{"compound": "SrCu2O3", "space_group": "Pmmn", "system": "+1.6% biaxial strain in the (010) plane", "method": "PBEsol", "volume [Å³/atom]": 13.4}
{"compound": "K2Ag2TiS4", "space_group": "P1", "method": "HSE06", "remark": "doubtful: it includes the strain energy of another functional's geometry", "formation energy [eV/atom]": -0.98}
{"compound": "Sc2Pd2Ge3", "space_group": "Cmcm", "system": "on the lattice of Sc2Ni2Ge3", "method": "HSE06", "computed electronic band gap [eV]": 0.00}
{"compound": "WNb3S7Te", "space_group": "Pm", "system": "at 4.5 GPa", "method": "rev-vdW-DF2", "volume [Å³/atom]": 18.6}
{"compound": "In2SSeTe", "space_group": "Pm", "method": "r2SCAN+D3(BJ)", "formation energy [eV/atom]": -0.62}
{"compound": "HfNiGe2", "space_group": "Pmn2_1", "system": "-1.5% biaxial strain in the (100) plane", "method": "PET-OMAD-S (machine-learned potential)", "volume [Å³/atom]": 15.4}
{"compound": "Fe4CoAl2", "space_group": "R-3m", "system": "on the lattice of Fe4CoGa2", "method": "PBEsol+DMFT", "highest long-lived on-site d-electron moment in the paramagnetic (PM) phase [Bohr magnetons]": 1.888, "largest equal-time local magnetic moment of any d shell [Bohr magnetons]": 2.372}
{"compound": "UIr2Ge2", "space_group": "I4/mmm", "system": "+3% biaxial strain in the (001) plane", "method": "HSEsol", "remark": "not the ground state", "computed electronic band gap [eV]": 0.00}
{"compound": "MnAlBSnO6", "space_group": "R3", "method": "r2SCAN", "magnetization M [μB per atom]": 0.50}
{"compound": "RbFeO6I", "space_group": "P312", "system": "at 10 GPa", "method": "SCAN", "computed electronic band gap [eV]": 0.97}
{"compound": "ordered Si0.5Ge0.5", "space_group": "P-6m2", "system": "-1.5% biaxial strain in the (10-10) plane", "method": "r2SCAN", "m_h* (harmonic average over directions) [m0]": 0.198, "ΔE vs. the undeformed cell [meV atom⁻¹]": 6.460, "average in-plane stress (σ_xx + σ_yy)/2 (tensile > 0) [GPa]": -3.171}
{"compound": "TaMnPd6", "space_group": "P4/mmm", "method": "PBEsol", "remark": "without LO-TO splitting", "ω_max(Γ) [cm^-1]": 221}
{"compound": "Sr3SnS", "space_group": "Pm-3m", "method": "GAM", "volume [Å³/atom]": 37.9}
{"compound": "Pb3HgS4", "space_group": "Pmm2", "method": "HSEsol", "computed electronic band gap [eV]": 0.21}
{"compound": "ScCd3AlO6", "space_group": "R3m", "method": "LDA", "m_h* (harmonic average over directions) [m0]": 3.394}
{"compound": "Sc4Pt2PdLi", "space_group": "R-3m", "method": "r2SCAN", "volume [Å³/atom]": 17.9}